Simulation summary

With r2SCAN meta-GGA, we obtain for a Ga atom (bonded to 4 O; 3.88 Å from the defect) at an O vacancy (charge 0; the missing O was bonded to 1 In and 2 Ga; nearest metals Ga at 1.5 Å, In at 1.7 Å, Ga at 2.5 Å, Zn at 3.3 Å and In at 3.4 Å) in amorphous InGaZnO4 of low density (5.53 g/cm³) (remark: not checked against measurements; a learned potential made the glass; with the core hole its sign may differ) an initial-state Ga 1s core-level shift (CLS) from the mean Ga binding energy in the defect-free film of -0.38 eV and a change in the atom's initial-state Ga 1s binding energy on introducing the defect of -0.13 eV.